DFT results

Calculations on the complex formed by a B substitutional and a F interstitial in diamond cubic Si [Fd-3m, no. 227] (charge 0, C1 but nearly Cs symmetry, atom: the defect's F, with 2 Si as neighbours) with r2SCAN yield a bond angle Si-F-Si of 176 degrees.